Calculated properties

According to r²SCAN, AlCrRhO6 (P42nm) (at 600 K) has a κ$_{ph}$ of 8.6 W/m·K, an isotopically pure lattice thermal conductivity of 8.6 W/m·K, a lattice thermal conductivity κ$_{L}$ for 100 nm grains of 6.2 W/m·K, a thermal diffusivity α (lattice only) of 2.2 mm²/s, a C$_{V}$ per unit volume of 3.93 MJ/(m³ K) and a heat-capacity-weighted anharmonic linewidth (% of frequency) of 2.3.
According to r2SCAN+rVV10 and r2SCAN, C$_{6}$H$_{6}$CaCl$_{2}$N$_{2}$O (Pc, #7) has a stiffness matrix element C$_{46}$ of -2.8 GPa.